Calculated properties

formula & case & functional & remark & result \\
\hline
gaseous MoO2 & name: molybdenum dioxide & G0W0@ωB97X-D3(BJ)//ωB97X-D3(BJ) & not checked against measurements & IE of occupied level 1, numbered from the top with degenerate levels merged 8.7 eV; IE of occupied level 2, numbered from the top with degenerate levels merged 8.8 eV; IE of occupied level 3, numbered from the top with degenerate levels merged 11.1 eV; IE of occupied level 4, numbered from the top with degenerate levels merged 12.0 eV; IE of occupied level 5, numbered from the top with degenerate levels merged 12.0 eV; IE of occupied level 6, numbered from the top with degenerate levels merged 12.4 eV \\
gaseous Hf(NMe2)2(OH)2 & name: bis(dimethylamido)dihydroxohafnium & G0W0@ωB97X-D3(BJ)//ωB97X-D3(BJ) & not checked against measurements & IE of occupied level 1, numbered from the top with degenerate levels merged 7.9 eV; IE of occupied level 2, numbered from the top with degenerate levels merged 8.4 eV; IE of occupied level 3, numbered from the top with degenerate levels merged 10.9 eV; IE of occupied level 4, numbered from the top with degenerate levels merged 11.1 eV; IE of occupied level 5, numbered from the top with degenerate levels merged 11.3 eV; IE of occupied level 6, numbered from the top with degenerate levels merged 11.7 eV \\
gaseous La(NH2)(NEtMe)2 & name: amidobis(ethylmethylamido)lanthanum & G0W0@ωB97X-D3(BJ)//ωB97X-D3(BJ) & not checked against measurements & IE of occupied level 1, numbered from the top with degenerate levels merged 7.3 eV; IE of occupied level 2, numbered from the top with degenerate levels merged 7.7 eV; IE of occupied level 3, numbered from the top with degenerate levels merged 8.4 eV; IE of occupied level 4, numbered from the top with degenerate levels merged 9.6 eV; IE of occupied level 5, numbered from the top with degenerate levels merged 9.9 eV; IE of occupied level 6, numbered from the top with degenerate levels merged 10.9 eV \\
gaseous iPr-amd & name: the neutral radical of the N,N'-diisopropylacetamidinato ligand & G0W0@ωB97X-D3(BJ)//ωB97X-D3(BJ) & not checked against measurements & IE of occupied level 1, numbered from the top with degenerate levels merged 9.1 eV; IE of occupied level 2, numbered from the top with degenerate levels merged 9.4 eV; IE of occupied level 3, numbered from the top with degenerate levels merged 9.7 eV; IE of occupied level 4, numbered from the top with degenerate levels merged 10.1 eV; IE of occupied level 5, numbered from the top with degenerate levels merged 10.6 eV; IE of occupied level 6, numbered from the top with degenerate levels merged 11.3 eV \\
gaseous CoO(OH)2 & name: dihydroxooxocobalt & G0W0@ωB97X-D3(BJ)//ωB97X-D3(BJ) & not checked against measurements & IE of occupied level 1, numbered from the top with degenerate levels merged 11.0 eV; IE of occupied level 2, numbered from the top with degenerate levels merged 11.4 eV; IE of occupied level 3, numbered from the top with degenerate levels merged 11.6 eV; IE of occupied level 4, numbered from the top with degenerate levels merged 11.7 eV; IE of occupied level 5, numbered from the top with degenerate levels merged 11.9 eV; IE of occupied level 6, numbered from the top with degenerate levels merged 12.1 eV \\
gaseous Te(NH2)(NEt2) & name: amido(diethylamido)tellurium & G0W0@ωB97X-D3(BJ)//ωB97X-D3(BJ) & - & IE of occupied level 1, numbered from the top with degenerate levels merged 7.9 eV \\
gaseous NbF5(NMe3) & name: pentafluoro(trimethylamine)niobium & G0W0@ωB97X-D3(BJ)//ωB97X-D3(BJ) & not checked against measurements & IE of occupied level 1, numbered from the top with degenerate levels merged 11.5 eV; IE of occupied level 2, numbered from the top with degenerate levels merged 13.8 eV; IE of occupied level 3, numbered from the top with degenerate levels merged 14.1 eV; IE of occupied level 4, numbered from the top with degenerate levels merged 14.1 eV; IE of occupied level 5, numbered from the top with degenerate levels merged 14.6 eV; IE of occupied level 6, numbered from the top with degenerate levels merged 14.6 eV \\
gaseous WCpH2 & name: (cyclopentadienyl)dihydridotungsten & G0W0@ωB97X-D3(BJ)//ωB97X-D3(BJ) & not checked against measurements; a ground state's spin is unsure & IE of occupied level 1, numbered from the top with degenerate levels merged 7.3 eV; IE of occupied level 2, numbered from the top with degenerate levels merged 8.0 eV; IE of occupied level 3, numbered from the top with degenerate levels merged 8.5 eV; IE of occupied level 4, numbered from the top with degenerate levels merged 9.2 eV; IE of occupied level 5, numbered from the top with degenerate levels merged 9.4 eV; IE of occupied level 6, numbered from the top with degenerate levels merged 10.2 eV \\
gaseous SiMe2Cl & name: chlorodimethylsilicon & G0W0@ωB97X-D3(BJ)//ωB97X-D3(BJ) & not checked against measurements & IE of occupied level 1, numbered from the top with degenerate levels merged 8.2 eV; IE of occupied level 2, numbered from the top with degenerate levels merged 11.1 eV; IE of occupied level 3, numbered from the top with degenerate levels merged 11.8 eV; IE of occupied level 4, numbered from the top with degenerate levels merged 12.1 eV; IE of occupied level 5, numbered from the top with degenerate levels merged 12.5 eV; IE of occupied level 6, numbered from the top with degenerate levels merged 12.9 eV \\
gaseous Ni(EtCp)H & name: (ethylcyclopentadienyl)hydridonickel & G0W0@ωB97X-D3(BJ)//ωB97X-D3(BJ) & not checked against measurements & IE of occupied level 1, numbered from the top with degenerate levels merged 8.1 eV; IE of occupied level 2, numbered from the top with degenerate levels merged 8.5 eV; IE of occupied level 3, numbered from the top with degenerate levels merged 8.9 eV; IE of occupied level 4, numbered from the top with degenerate levels merged 9.3 eV; IE of occupied level 5, numbered from the top with degenerate levels merged 9.6 eV; IE of occupied level 6, numbered from the top with degenerate levels merged 9.8 eV \\
gaseous Rh(CNMe) & name: (methyl isocyanide)rhodium & G0W0@ωB97X-D3(BJ)//ωB97X-D3(BJ) & not checked against measurements & IE of occupied level 1, numbered from the top with degenerate levels merged 6.3 eV; IE of occupied level 2, numbered from the top with degenerate levels merged 7.0 eV; IE of occupied level 3, numbered from the top with degenerate levels merged 7.5 eV; IE of occupied level 4, numbered from the top with degenerate levels merged 8.0 eV; IE of occupied level 5, numbered from the top with degenerate levels merged 8.7 eV; IE of occupied level 6, numbered from the top with degenerate levels merged 12.4 eV \\
gaseous Ti(tBu)Cl3 & name: (tert-butyl)trichlorotitanium & G0W0@ωB97X-D3(BJ)//ωB97X-D3(BJ) & not checked against measurements & IE of occupied level 1, numbered from the top with degenerate levels merged 9.6 eV; IE of occupied level 2, numbered from the top with degenerate levels merged 11.4 eV; IE of occupied level 3, numbered from the top with degenerate levels merged 11.8 eV; IE of occupied level 4, numbered from the top with degenerate levels merged 12.3 eV; IE of occupied level 5, numbered from the top with degenerate levels merged 12.5 eV; IE of occupied level 6, numbered from the top with degenerate levels merged 12.5 eV \\
gaseous MnCp(CO)2(OH2) & name: aquadicarbonyl(cyclopentadienyl)manganese & G0W0@ωB97X-D3(BJ)//ωB97X-D3(BJ) & not checked against measurements & IE of occupied level 1, numbered from the top with degenerate levels merged 6.8 eV; IE of occupied level 2, numbered from the top with degenerate levels merged 7.2 eV; IE of occupied level 3, numbered from the top with degenerate levels merged 7.4 eV; IE of occupied level 4, numbered from the top with degenerate levels merged 9.2 eV; IE of occupied level 5, numbered from the top with degenerate levels merged 12.7 eV; IE of occupied level 6, numbered from the top with degenerate levels merged 13.1 eV \\
gaseous CrOF3 & name: trifluorooxochromium & G0W0@ωB97X-D3(BJ)//ωB97X-D3(BJ) & not checked against measurements & IE of occupied level 1, numbered from the top with degenerate levels merged 12.1 eV; IE of occupied level 2, numbered from the top with degenerate levels merged 14.7 eV; IE of occupied level 3, numbered from the top with degenerate levels merged 15.1 eV; IE of occupied level 4, numbered from the top with degenerate levels merged 15.5 eV; IE of occupied level 5, numbered from the top with degenerate levels merged 16.0 eV; IE of occupied level 6, numbered from the top with degenerate levels merged 16.7 eV \\
gaseous NiCp & name: (cyclopentadienyl)nickel & G0W0@ωB97X-D3(BJ)//ωB97X-D3(BJ) & not checked against measurements & IE of occupied level 1, numbered from the top with degenerate levels merged 6.7 eV; IE of occupied level 2, numbered from the top with degenerate levels merged 7.2 eV; IE of occupied level 3, numbered from the top with degenerate levels merged 7.6 eV; IE of occupied level 4, numbered from the top with degenerate levels merged 7.6 eV; IE of occupied level 5, numbered from the top with degenerate levels merged 8.2 eV; IE of occupied level 6, numbered from the top with degenerate levels merged 8.4 eV \\
gaseous CF2ICF2I & name: tetrafluoro-1,2-diiodoethane & G0W0@ωB97X-D3(BJ)//ωB97X-D3(BJ) & - & IE of occupied level 1, numbered from the top with degenerate levels merged 10.4 eV; IE of occupied level 2, numbered from the top with degenerate levels merged 10.7 eV; IE of occupied level 3, numbered from the top with degenerate levels merged 12.1 eV; IE of occupied level 4, numbered from the top with degenerate levels merged 13.6 eV; IE of occupied level 5, numbered from the top with degenerate levels merged 15.3 eV; IE of occupied level 6, numbered from the top with degenerate levels merged 15.7 eV \\
gaseous SiH2Br2 & name: dibromosilane & G0W0@ωB97X-D3(BJ)//ωB97X-D3(BJ) & - & IE of occupied level 1, numbered from the top with degenerate levels merged 11.0 eV; IE of occupied level 2, numbered from the top with degenerate levels merged 11.4 eV; IE of occupied level 3, numbered from the top with degenerate levels merged 13.4 eV; IE of occupied level 4, numbered from the top with degenerate levels merged 13.6 eV; IE of occupied level 5, numbered from the top with degenerate levels merged 14.1 eV; IE of occupied level 6, numbered from the top with degenerate levels merged 18.3 eV \\
gaseous Mo(vinyl)F5 & name: pentafluoro(vinyl)molybdenum & G0W0@ωB97X-D3(BJ)//ωB97X-D3(BJ) & not checked against measurements & IE of occupied level 1, numbered from the top with degenerate levels merged 11.4 eV; IE of occupied level 2, numbered from the top with degenerate levels merged 12.0 eV; IE of occupied level 3, numbered from the top with degenerate levels merged 14.3 eV; IE of occupied level 4, numbered from the top with degenerate levels merged 14.6 eV; IE of occupied level 5, numbered from the top with degenerate levels merged 14.7 eV; IE of occupied level 6, numbered from the top with degenerate levels merged 15.2 eV \\
gaseous GeI2 & name: diiodogermylene & G0W0@ωB97X-D3(BJ)//ωB97X-D3(BJ) & - & IE of occupied level 1, numbered from the top with degenerate levels merged 9.3 eV; IE of occupied level 2, numbered from the top with degenerate levels merged 9.8 eV; IE of occupied level 3, numbered from the top with degenerate levels merged 10.6 eV; IE of occupied level 4, numbered from the top with degenerate levels merged 11.0 eV; IE of occupied level 5, numbered from the top with degenerate levels merged 11.6 eV; IE of occupied level 6, numbered from the top with degenerate levels merged 16.1 eV \\
gaseous In(O)Me & name: methyloxoindium & G0W0@ωB97X-D3(BJ)//ωB97X-D3(BJ) & - & IE of occupied level 1, numbered from the top with degenerate levels merged 9.0 eV \\
gaseous Hf(OEt)4 & name: tetraethoxohafnium & G0W0@ωB97X-D3(BJ)//ωB97X-D3(BJ) & not checked against measurements & IE of occupied level 1, numbered from the top with degenerate levels merged 9.8 eV; IE of occupied level 2, numbered from the top with degenerate levels merged 10.5 eV; IE of occupied level 3, numbered from the top with degenerate levels merged 10.9 eV; IE of occupied level 4, numbered from the top with degenerate levels merged 13.2 eV; IE of occupied level 5, numbered from the top with degenerate levels merged 13.4 eV; IE of occupied level 6, numbered from the top with degenerate levels merged 13.6 eV \\
gaseous Ti(NH2) & name: amidotitanium & G0W0@ωB97X-D3(BJ)//ωB97X-D3(BJ) & not checked against measurements & IE of occupied level 1, numbered from the top with degenerate levels merged 6.4 eV; IE of occupied level 2, numbered from the top with degenerate levels merged 6.9 eV; IE of occupied level 3, numbered from the top with degenerate levels merged 7.3 eV; IE of occupied level 4, numbered from the top with degenerate levels merged 9.0 eV; IE of occupied level 5, numbered from the top with degenerate levels merged 12.1 eV; IE of occupied level 6, numbered from the top with degenerate levels merged 15.3 eV \\
gaseous dmp & name: 3-dimethylaminopropyl radical & G0W0@ωB97X-D3(BJ)//ωB97X-D3(BJ) & not checked against measurements & IE of occupied level 1, numbered from the top with degenerate levels merged 8.3 eV; IE of occupied level 2, numbered from the top with degenerate levels merged 8.6 eV; IE of occupied level 3, numbered from the top with degenerate levels merged 12.1 eV; IE of occupied level 4, numbered from the top with degenerate levels merged 12.4 eV; IE of occupied level 5, numbered from the top with degenerate levels merged 12.9 eV; IE of occupied level 6, numbered from the top with degenerate levels merged 13.2 eV \\
gaseous AlF3(CO) & name: carbonyltrifluoroaluminium & G0W0@ωB97X-D3(BJ)//ωB97X-D3(BJ) & - & IE of occupied level 1, numbered from the top with degenerate levels merged 14.6 eV \\
gaseous BH3(SMe2) & name: (dimethyl sulfide)trihydridoboron & G0W0@ωB97X-D3(BJ)//ωB97X-D3(BJ) & - & IE of occupied level 1, numbered from the top with degenerate levels merged 10.4 eV; IE of occupied level 2, numbered from the top with degenerate levels merged 11.0 eV; IE of occupied level 3, numbered from the top with degenerate levels merged 11.0 eV; IE of occupied level 4, numbered from the top with degenerate levels merged 12.7 eV; IE of occupied level 5, numbered from the top with degenerate levels merged 13.9 eV; IE of occupied level 6, numbered from the top with degenerate levels merged 15.2 eV \\
gaseous BCl(NH3) & name: amminechloroboron & G0W0@ωB97X-D3(BJ)//ωB97X-D3(BJ) & - & IE of occupied level 1, numbered from the top with degenerate levels merged 7.3 eV; IE of occupied level 2, numbered from the top with degenerate levels merged 11.7 eV; IE of occupied level 3, numbered from the top with degenerate levels merged 12.0 eV; IE of occupied level 4, numbered from the top with degenerate levels merged 13.8 eV; IE of occupied level 5, numbered from the top with degenerate levels merged 17.4 eV; IE of occupied level 6, numbered from the top with degenerate levels merged 19.3 eV \\
gaseous HfI3 & name: hafnium triiodide & G0W0@ωB97X-D3(BJ)//ωB97X-D3(BJ) & not checked against measurements & IE of occupied level 1, numbered from the top with degenerate levels merged 7.6 eV; IE of occupied level 2, numbered from the top with degenerate levels merged 9.9 eV; IE of occupied level 3, numbered from the top with degenerate levels merged 10.5 eV; IE of occupied level 4, numbered from the top with degenerate levels merged 11.2 eV; IE of occupied level 5, numbered from the top with degenerate levels merged 12.3 eV; IE of occupied level 6, numbered from the top with degenerate levels merged 21.0 eV \\
gaseous RuO2H2 & name: dihydridodioxoruthenium & G0W0@ωB97X-D3(BJ)//ωB97X-D3(BJ) & not checked against measurements & IE of occupied level 1, numbered from the top with degenerate levels merged 11.0 eV; IE of occupied level 2, numbered from the top with degenerate levels merged 12.5 eV; IE of occupied level 3, numbered from the top with degenerate levels merged 12.6 eV; IE of occupied level 4, numbered from the top with degenerate levels merged 13.1 eV; IE of occupied level 5, numbered from the top with degenerate levels merged 13.7 eV; IE of occupied level 6, numbered from the top with degenerate levels merged 14.7 eV \\
gaseous Mg(OEt) & name: ethoxomagnesium & G0W0@ωB97X-D3(BJ)//ωB97X-D3(BJ) & not checked against measurements & IE of occupied level 1, numbered from the top with degenerate levels merged 7.6 eV; IE of occupied level 2, numbered from the top with degenerate levels merged 9.4 eV; IE of occupied level 3, numbered from the top with degenerate levels merged 12.8 eV; IE of occupied level 4, numbered from the top with degenerate levels merged 13.0 eV; IE of occupied level 5, numbered from the top with degenerate levels merged 13.7 eV; IE of occupied level 6, numbered from the top with degenerate levels merged 15.1 eV \\
gaseous BrO2 & name: bromine dioxide & G0W0@ωB97X-D3(BJ)//ωB97X-D3(BJ) & not checked against measurements & IE of occupied level 1, numbered from the top with degenerate levels merged 10.5 eV; IE of occupied level 2, numbered from the top with degenerate levels merged 11.5 eV; IE of occupied level 3, numbered from the top with degenerate levels merged 12.2 eV; IE of occupied level 4, numbered from the top with degenerate levels merged 12.5 eV; IE of occupied level 5, numbered from the top with degenerate levels merged 13.3 eV; IE of occupied level 6, numbered from the top with degenerate levels merged 15.6 eV \\
gaseous Hf(NMe2)3(OiPr) & name: tris(dimethylamido)(isopropoxo)hafnium & G0W0@ωB97X-D3(BJ)//ωB97X-D3(BJ) & not checked against measurements & IE of occupied level 1, numbered from the top with degenerate levels merged 8.0 eV; IE of occupied level 2, numbered from the top with degenerate levels merged 8.2 eV; IE of occupied level 3, numbered from the top with degenerate levels merged 10.0 eV; IE of occupied level 4, numbered from the top with degenerate levels merged 11.0 eV; IE of occupied level 5, numbered from the top with degenerate levels merged 12.8 eV; IE of occupied level 6, numbered from the top with degenerate levels merged 13.5 eV \\
gaseous MoF4 & name: molybdenum tetrafluoride & G0W0@ωB97X-D3(BJ)//ωB97X-D3(BJ) & not checked against measurements & IE of occupied level 1, numbered from the top with degenerate levels merged 10.1 eV; IE of occupied level 2, numbered from the top with degenerate levels merged 15.2 eV; IE of occupied level 3, numbered from the top with degenerate levels merged 15.6 eV; IE of occupied level 4, numbered from the top with degenerate levels merged 15.9 eV; IE of occupied level 5, numbered from the top with degenerate levels merged 16.4 eV; IE of occupied level 6, numbered from the top with degenerate levels merged 16.5 eV \\